Simulation summary

| Formula | Space group | Case | Method | Result |
|---|---|---|---|---|
| Ir3La(0001) slab | R-3m, no. 166 | half a plane of Ir termination above La | r2SCAN | perpendicular relaxation of the outermost iridium atoms away from the slab's central plane -0.15 Å |
| V5Sb4 | I4/m | (110) surface, ending in Sb over V | r2SCAN | perpendicular relaxation of the outermost antimony atoms away from the slab's central plane 0.05 Å |
| Bi3AsS6 | P21/m | (10-1) surface, ending in S over Bi | r²SCAN+rVV10 | perpendicular relaxation of the outermost sulfur atoms away from the slab's central plane -0.04 Å |
| NTi3(0001) slab | R-3c, no. 167 | half a plane of N termination above 3 Ti | r2SCAN | perpendicular relaxation of the outermost nitrogen atoms away from the slab's central plane -0.28 Å |